DFT results

compound  symmetry  system  theory  remark  result
a single Mo adatom on one layer of pseudomorphic Ta on Mo(110)  -  -  transition-state theory on PBEsol with r2SCAN+rVV10's prefactor  not checked against measurements; the added element's arrangement is assumed  rate per path of hopping in the easiest direction (25 °C) 8800 s⁻¹; rate per path of hopping in the easiest direction (100 °C) 430000 s⁻¹; rate per path of hopping in the easiest direction (250 °C) 3.7e+07 s⁻¹; rate per path of hopping in the easiest direction (400 °C) 4.3e+08 s⁻¹
Ge  Fd-3m  slip by 1/2[1-10] on (111), in the shuffle set, with 10×10²⁰ free electrons per cm³  HSE06 on r2SCAN geometries  not checked against measurements; the cell has little or no gap  unstable stacking fault energy (also relaxed sideways) 1116 mJ/m²
low-k OSG Si-C scission by 2 HF (aqueous, cluster model SiF3-CH3)  -  associative reaction path, 1 M etchant as a preformed complex, 3 added explicit waters  LC-ωPBE-D3(BJ)/SMD//B3LYP-D4  this method missed its lab check; the change with temperature is unreliable  log10 of the Eyring rate per bond in s⁻¹ (80 °C, 1 mol/L of preassociated etchant) -9.9
gas-phase DI process e⁻ + AlH(NH2)2 → 2e⁻ + AlH(NH2)⁺ + NH2  -  -  PBE0-D3(BJ)//ωB97X-D3(BJ)  not checked against measurements  thermochemical threshold energy at 0 K 11.34 eV
interstitial C solute at the asymmetric 52.2° Σ75 (3 -4 0)/(2 -11 10) boundary in fcc Cu  -  rank 50 among 70 sites, lowest MLIP energy first, solute density 1.04 nm⁻²  DFT (r2SCAN)  -  shortest C-Cu distance 1.90 Å; Bader charge of the C solute -0.98 e; Voronoi volume of the C solute 7.5 Å³
CH3O coadsorbed with EtCp on Ru(0001) (EtCp preadsorbed at 1.3 nm⁻²)  -  surface cell area 1.59 nm²  rev-vdW-DF2  this method missed its lab check on clean surfaces; the clean surface's cell may differ in width  change in adsorption energy from the clean surface (positive if weaker) 0.12 eV
aniline adsorbed on hydroxylated monoclinic HfO2(-111), with 2.3 terminal OH and 2.3 bridging OH per nm²  -  adsorbed without dissociation, 0.76/nm²  HSE06-D3//r2SCAN+rVV10  not checked against measurements  adsorption energy (negative if bound) -1.76 eV
a shorted capacitor of wurtzite GaN (0001) between Au(111) electrodes  -  8 cation planes thick, fcc Au strained to fit the film, abrupt single-domain model  r2SCAN+rVV10  this method missed its lab check; includes any change in the interface's bonding  change in the electron barrier on polarization switching (pointing away from the electrode minus toward it) 0.81 eV; change in the electron barrier on polarization switching (pointing away from the electrode minus toward it, scaled to a thick film) 0.84 eV; effective screening length 0.028 Å
the reaction RhF3* → RhF2* + F* on Al/Rh-terminated RhAl(110)  -  -  harmonic transition-state theory on rev-vdW-DF2  this method missed its lab check on barriers  log10 of the forward rate constant in s⁻¹ (200 °C) 7.5; log10 of the forward rate constant in s⁻¹ (300 °C) 8.4; log10 of the forward rate constant in s⁻¹ (400 °C) 9.1; log10 of the backward rate constant in s⁻¹ (300 °C, per site at unit coverages) -0.1
gas-phase dissociation Pd(acac) → Pd + acac  -  acac: acetylacetonato  PBE0-D3(BJ)//ωB97X-D3(BJ)  not checked against measurements  bond dissociation energy at 0 K 2.63 eV
gaseous Ru(allyl)Cl(CO)  -  name: (allyl)(carbonyl)chlororuthenium  ωB97M-V//ωB97X-D3(BJ)  -  Ru 4d share of the orbital emptied by vertical ionization 77 %; C 2p share of the orbital emptied by vertical ionization 8 %; Cl 3p share of the orbital emptied by vertical ionization 7 %; Ru 5s share of the orbital emptied by vertical ionization 6 %; root-mean-square radius of the orbital emptied by vertical ionization 1.4 Å
the second transition state in the aqueous cleavage of the Si-N bond of Si(OH)3-NH2 (a cluster model of silicon nitride) by water  -  1 further explicit water, in pure water, associative path; at this point: Si-N breaks  B3LYP-D4/C-PCM  -  Si-N distance (bond to the leaving group) 2.515 Å; magnitude of the imaginary frequency 129 cm-1
In-Ga-Zn oxide (amorphous, 1:1:4 metal atomic ratio)  -  Zn atom (neighbours O at 1.97, 1.98, 1.99 and 2.01 Å; nearest metal Ga at 2.83 Å; 5.25 Å from the defect) at an O vacancy holding one H (charge 0; as H on metal; the missing O was bonded to 4 Zn; nearest metals Zn at 1.5 Å, Zn at 2.3 Å, Zn at 2.9 Å, Zn at 3.1 Å and Zn at 3.2 Å)  LAK on r2SCAN geometries  a learned potential made the glass; it may ionize in a larger cell; this form is never the stable one in HSE06  net s spin on the atom (in its PAW sphere) 0.006 electrons; net p spin on the atom (in its PAW sphere) 0.003 electrons; net d spin on the atom (in its PAW sphere) 0.000 electrons
Pca2₁ ZrO2 with 9.38% Mg on cation sites, compensated by vacancies on 4.69% of O sites  -  0 GPa, Zr29Mg3O61 quasirandom supercell, single configuration, single domain, 1-axis on the long axis, 3-axis on the polarization vector as defined from cubic fluorite  DFT (r2SCAN)  not checked against measurements; a more distorted form of the stress-free polar phase is lower  elastic constant C11 298 GPa; elastic constant C22 364 GPa; elastic constant C33 356 GPa; elastic constant C23 119 GPa; elastic constant C13 85 GPa; elastic constant C12 117 GPa
m-ZrO2(-111) fluorinated to 18.0 F per nm²  -  reaction Zr* + 4 F* + 3 Ga(NMe2)3(g) → Zr vacancy + ZrF(NMe2)3(g) + 3 GaF(NMe2)2(g) at a top Zr atom (originally bonded to already come out onto the surface, 6.4 Å from its site, and has 6 F), restructured surface, 1.33 nm² supercell  RPBE//r2SCAN+rVV10  r2SCAN+rVV10 missed its lab check on which materials etch; the surface has many rebuilt forms, and lower ones may exist; the surface is metastable, as it has a lower form  overall reaction energy per atom removed 2.01 eV
one Li atom on free-standing monolayer 1H-MoSe2 with O in place of one Se of the upper face  -  where it lands from above, in a periodic sheet of 81 atoms  HSE06+rVV10 on r2SCAN+rVV10 geometries  the spin state depends on the k-mesh  highest filled level relative to the vacuum (on the atom's side) -4.03 eV; lowest empty level relative to the vacuum (on the atom's side) -3.67 eV
fluorinated β-Ga2O3(010), with 11.6 F per nm²  -  ligand transfer F* + TiCl4 → Cl* + TiFCl3, which hands Cl to a top Ga atom (originally bonded to 3 F and 2 O; already with 1 Cl in place of as many F), 1.37 nm² cell  r2SCAN+rVV10  the surface is metastable, as it has a lower form  zero-point correction to the activation barrier (from the adsorbed state) 0.00 eV; zero-point correction to the transition-state energy (relative to the separated reactants) 0.03 eV; zero-point correction to the adsorption energy before reaction 0.03 eV
cubic BAs  F-43m  interstitial P, charge -1, no free-carrier scattering, 1e20 defects/cm³  PBEsol (partly with r2SCAN force constants) + T-matrix and Boltzmann transport  the same calculation in r2SCAN missed its lab check on dopants that give free carriers; from a small supercell, whose images affect the defect strongly  mean phonon-defect scattering rate (1.5 THz) 0.57 ns⁻¹; mean phonon-defect scattering rate (2 THz) 2.3 ns⁻¹; mean phonon-defect scattering rate (3 THz) 34 ns⁻¹; mean phonon-defect scattering rate (4 THz) 110 ns⁻¹; mean phonon-defect scattering rate (6 THz) 80 ns⁻¹; mean phonon-defect scattering rate (8 THz) 75 ns⁻¹
breakup of surface-bound B2 into 2 adsorbed B on CoSi2(111) terminated by Si  -  -  optB88-vdW//rev-vdW-DF2  not checked against measurements  reaction energy (each species adsorbed separately) 0.93 eV
the aqueous oxidation of the Si-Ge bond of SiH3-GeH3 (a cluster model of SiGe) by HO2⁻  -  3 further explicit waters, etchant at 1 mol/L, multistep oxidation  PBE0-D3(BJ)/SMD//B3LYP-D4  this method missed its lab check  Gibbs energy of the reactant complex relative to the separated reactants (25 °C) 18.6 kJ/mol; Gibbs energy of the first transition state relative to the separated reactants (Si-O forms, 25 °C) 36.1 kJ/mol; Gibbs energy of the intermediate relative to the separated reactants (adduct, 25 °C) 15.1 kJ/mol; Gibbs energy of the second transition state relative to the separated reactants (Ge-O forms, Si-Ge breaks and O-O breaks, 25 °C) 42.1 kJ/mol; Gibbs energy of the product complex relative to the separated reactants (25 °C) -406.3 kJ/mol
indium gallium zinc oxide  #10  vacancy–H complex (V_O–H_i), ordered-cation cell, O site, neighbours 3 In + 1 Zn, d_avg = 2.12 Å, M = 1 μB (q = +2), M = 0 μB (q = +1), metastable at q = +1  HISS  one charge is never the lowest (negative U); the pair isn't bound at some charges; one vibration describes it poorly; from an extrapolated curve; such barriers missed their lab check, and real ones can be far lower  classical capture barrier from the configuration-coordinate curves (electron capture at charge +2) 0.00 eV
zinc monoxide  -  Mg–vacancy complex (Mg_Zn–V_Zn), charge 0, spin 1, about C1 symmetry, nucleus: O with 3 Zn at 2.01 Å, with the most spin  hybrid DFT (HSE06)  -  net p spin on the atom (in its PAW sphere) 0.676 electrons
CaPb3  #221  r2SCAN-optimized geometry  HSE06 + Boltzmann transport with a constant relaxation time  the same calculation in r2SCAN missed its lab check on Hall coefficients for a constant mean free path; the lattice has imaginary phonons at 295 K in one or more functionals  ordinary weak-field Hall coefficient at 295 K (negative if electron-like) -7.66 ×10⁻¹⁰ m³/C
polar o-phase HfO2 with Ce replacing 6.25% of the cations plane by plane, in adjacent cation planes normal to its b axis  -  polarization flipped uniformly in a stress-free Hf30Ce2O64 cell, Pbcm route with oxygen moving to the other side of the cation planes  DFT (r2SCAN)  the same calculation in r2SCAN+rVV10 missed its lab check; real films switch at far lower fields  intrinsic coercive field from the path's steepest slope (forward) 17.7 MV/cm; intrinsic coercive field from the path's steepest slope (backward) 17.8 MV/cm